Simulation summary

According to DD-PBE0 on HSE06 geometries, a carbon vacancy adjacent to hydrogen at an interstitial site in 4H-SiC (P6_3mc) (4H, C(k) site, q = 0, S = 1/2, approx. Cs symmetry) has a total carbon spin population of 0.26 electrons, a total hydrogen spin population of 0.15 electrons and a total silicon spin population of 0.59 electrons.